## tetragonal SnSe (space group P4/nmm, tetragonal)
rev-vdW-DF2 results
remark: doubtful: the cell is unstable against strain in DFT
elastic constant C11: 20.65 GPa
elastic constant C12: 69.06 GPa
elastic constant C13: 16.26 GPa
elastic constant C33: 25.69 GPa
elastic constant C44: 4.13 GPa

## CrCdSTe (space group P3m1)
SevenNet-l3i5 (machine-learned potential) results
remark: doubtful: it relaxed to a cell whose proportions differ from the given one's by over 8%
elastic constant C11: 72.60 GPa
elastic constant C12: 44.81 GPa
elastic constant C13: 33.98 GPa
elastic constant C33: 59.27 GPa
elastic constant C44: -0.04 GPa

## cubic AgRhPtBi (space group F-43m, cubic)
MACE-MPA-0 (machine-learned potential) results
elastic constant C11: 119.6 GPa
elastic constant C12: 126.8 GPa
elastic constant C44: 42.42 GPa

## trigonal NiIn2 (space group P-3m1, trigonal)
PET-OMat-S (machine-learned potential) results
remark: doubtful: the cell is unstable against strain in DFT
elastic constant C11: 88.15 GPa
elastic constant C12: 92.25 GPa
elastic constant C13: 1.51 GPa
elastic constant C33: 199.7 GPa
elastic constant C44: -3.00 GPa

## rock-salt VH (space group Fm-3m)
DFT (PBEsol) results
remark: doubtful: the cell is unstable against strain in DFT
elastic constant C11: 199.8 GPa
elastic constant C12: 221.9 GPa
elastic constant C44: -27.27 GPa

## cubic Ag (space group Im-3m, cubic)
GFN1-xTB (tight binding) results
elastic constant C11: 98.89 GPa
elastic constant C12: 116.0 GPa
elastic constant C44: 44.04 GPa

## AsGa2AlN4 (space group P-42m)
PET-OMat-S (machine-learned potential) results
elastic constant C11: 197.4 GPa
elastic constant C12: 114.9 GPa
elastic constant C13: 113.0 GPa
elastic constant C33: 187.1 GPa
elastic constant C44: -130.7 GPa

## rhombohedral RbAgBrI (space group R3m, rhombohedral)
MACE-MPA-0 (machine-learned potential) results
elastic constant C11: -24.92 GPa
elastic constant C12: 63.26 GPa
elastic constant C13: 13.23 GPa
elastic constant C33: 31.69 GPa
elastic constant C44: -11.02 GPa